Calculated properties

Calculations on CuAuMg2 in P4/mmm, tetragonal with r²SCAN yield a density of 7.828 g/cm³, a mean distance to the nearest neighbour of 2.774 Å, a lattice constant a of 4.445 Å, a lattice constant c of 3.318 Å and a mean distance from the Cu site to its 8 nearest neighbours of 2.774 Å.
Calculations on Pb2Ge3C in Imm2, orthorhombic with PBEsol yield a density of 7.584 g/cm³, a mean distance to the nearest neighbour of 2.267 Å, a lattice constant a of 3.149 Å, a lattice constant b of 13.77 Å, a lattice constant c of 6.510 Å and a mean distance from the Pb site to its 4 nearest neighbours of 2.996 Å.
With HSE06, we obtain for AgScBaSe3 in Cmcm, orthorhombic a density of 5.715 g/cm³, a mean distance to the nearest neighbour of 2.727 Å, a lattice constant a of 4.165 Å, a lattice constant b of 14.08 Å, a lattice constant c of 10.45 Å and a mean distance from the Sc site to its 6 nearest neighbours of 2.815 Å.
With r²SCAN, we obtain for GaNiSb in R-3m, rhombohedral a density of 7.753 g/cm³, a mean distance to the nearest neighbour of 2.454 Å, a lattice constant a of 4.222 Å, a lattice constant c of 20.83 Å and a mean distance from the Ga site to its 10 nearest neighbours of 2.770 Å.
With r²SCAN, we obtain for TiNaKRbOF5 in Imm2, orthorhombic a density of 3.447 g/cm³, a mean distance to the nearest neighbour of 2.132 Å, a lattice constant a of 5.911 Å, a lattice constant b of 5.927 Å, a lattice constant c of 8.425 Å and a mean distance from K to its 12 nearest neighbours of 2.973 Å.
Calculations on Mo2HfC3 in P-3m1, trigonal with r²SCAN yield a density of 10.26 g/cm³, a mean distance to the nearest neighbour of 2.206 Å, a lattice constant a of 3.130 Å, a lattice constant c of 7.752 Å and a mean distance from the Mo site to its 6 nearest neighbours of 2.199 Å.
Calculations on Zn3MgCd2Te6 in P1, triclinic with PBEsol yield a density of 5.446 g/cm³, a mean distance to the nearest neighbour of 2.670 Å, a lattice constant a of 7.675 Å, a lattice constant b of 7.677 Å, a lattice constant c of 7.678 Å and a mean distance from Zn to its 4 nearest neighbours of 2.642 Å.
Calculations on Pd3Hf2Mg in P4/mmm, tetragonal with PBEsol yield a density of 11.28 g/cm³, a mean distance to the nearest neighbour of 2.802 Å, a lattice constant a of 3.230 Å, a lattice constant c of 9.882 Å and a mean distance from the Hf site to its 14 nearest neighbours of 3.010 Å.
Calculations on VMo2SiC4 in P3m1 with r²SCAN yield a density of 5.588 g/cm³, a mean distance to the nearest neighbour of 1.958 Å, a lattice constant a of 3.311 Å, a lattice constant c of 9.984 Å and a mean distance from the V site to its 4 nearest neighbours of 1.974 Å.
With PBEsol, we obtain for Bi4Au3AgCa2Ba2 in Cm, monoclinic a density of 9.225 g/cm³, a mean distance to the nearest neighbour of 3.003 Å, a lattice constant a of 18.71 Å, a lattice constant b of 4.809 Å, a lattice constant c of 8.384 Å and a β of the conventional cell of 115.6 °.
Calculations on Co4SiGe in P4/mmm with PBEsol yield a density of 7.591 g/cm³, a mean distance to the nearest neighbour of 2.267 Å, a mean distance from Si to its 8 nearest neighbours of 2.257 Å and a mean distance from Ge to its 8 nearest neighbours of 2.317 Å.
Calculations on GaIn2AlTe2SeS in Cm, monoclinic with r2SCAN+D3(BJ) yield a density of 4.730 g/cm³, a mean distance to the nearest neighbour of 2.542 Å, a lattice constant a of 18.00 Å, a lattice constant b of 3.974 Å, a lattice constant c of 6.929 Å and a β of the conventional cell of 101.2 °.
Calculations on Nb2MoAl in Ama2 with r²SCAN yield a density of 7.719 g/cm³, a mean distance to the nearest neighbour of 2.616 Å, a lattice constant a of 5.105 Å, a lattice constant b of 7.195 Å, a lattice constant c of 7.233 Å and a mean distance from the Nb site to its 14 nearest neighbours of 2.967 Å.
Calculations on Ti4Ru3Be in Im-3m, cubic with PBEsol yield a density of 7.555 g/cm³, a mean distance to the nearest neighbour of 2.620 Å, a lattice constant a of 6.050 Å, a mean distance from Be to its 8 nearest neighbours of 2.620 Å and a mean distance from Ru to its 8 nearest neighbours of 2.620 Å.
With r²SCAN, we obtain for Ba3Tl2O6 in I4/mmm a density of 7.503 g/cm³, a mean distance to the nearest neighbour of 2.300 Å, a lattice constant a of 4.343 Å, a lattice constant c of 21.51 Å and a mean distance from the Tl site to its 5 nearest neighbours of 2.199 Å.
With r²SCAN, we obtain for In3AlP3Sb in R3m a density of 4.583 g/cm³, a mean distance to the nearest neighbour of 2.555 Å, a lattice constant a of 4.203 Å, a lattice constant c of 41.64 Å and a mean distance from the P site to its 4 nearest neighbours of 2.552 Å.
Calculations on A15 W3Si with PBEsol yield a density of 16.37 g/cm³, a mean distance to the nearest neighbour of 2.522 Å, a lattice constant a of 4.899 Å and a mean distance from W to its 14 nearest neighbours of 2.847 Å. In the lab, W3Si (Pm-3n) shows a density of 16.2 g/cm³ (X-ray) and a = 4.91 Å (A15).
With r²SCAN, we obtain for Pt4VTa3 in I4/mmm, tetragonal a density of 18.25 g/cm³, a mean distance to the nearest neighbour of 2.772 Å, a lattice constant a of 5.545 Å, a lattice constant c of 8.134 Å, a mean distance from V to its 12 nearest neighbours of 2.807 Å and a mean distance from Ta to its 12 nearest neighbours of 2.807 Å.
With r²SCAN, we obtain for Au2Pd3Mg in P-3m1, trigonal a density of 12.73 g/cm³, a mean distance to the nearest neighbour of 2.728 Å, a lattice constant a of 4.499 Å, a lattice constant c of 5.485 Å and a mean distance from the Au site to its 8 nearest neighbours of 2.756 Å.
Calculations on AgNiCaSi2 in I-4m2, tetragonal with r²SCAN yield a density of 5.125 g/cm³, a mean distance to the nearest neighbour of 2.555 Å, a lattice constant a of 4.137 Å, a lattice constant c of 9.949 Å and a mean distance from the Ag site to its 4 nearest neighbours of 2.447 Å.
Calculations on SnAlCuTe4 in I-4, tetragonal with HSE06 yield a density of 5.366 g/cm³, a mean distance to the nearest neighbour of 2.645 Å, a lattice constant a of 6.083 Å, a lattice constant c of 12.04 Å and a mean distance from the Te site to its 3 nearest neighbours of 2.677 Å.
Calculations on Ga2Li2Se3Te in C2, monoclinic with HSE06 yield a density of 4.312 g/cm³, a mean distance to the nearest neighbour of 2.477 Å, a lattice constant a of 12.52 Å, a lattice constant b of 5.935 Å, a lattice constant c of 6.054 Å and a β of the conventional cell of 117.5 °.
With r²SCAN, we obtain for IrTiSi2 in Pmn21, orthorhombic a density of 8.777 g/cm³, a mean distance to the nearest neighbour of 2.499 Å, a lattice constant a of 3.900 Å, a lattice constant b of 5.732 Å, a lattice constant c of 5.014 Å and a mean distance from the Ir site to its 7 nearest neighbours of 2.503 Å.
With r²SCAN, we obtain for CdZnFe2Ti8 in I4/mmm, tetragonal a density of 5.960 g/cm³, a mean distance to the nearest neighbour of 2.698 Å, a lattice constant a of 4.180 Å, a lattice constant c of 21.45 Å, a mean distance from Zn to its 12 nearest neighbours of 2.918 Å and a mean distance from Cd to its 12 nearest neighbours of 2.918 Å.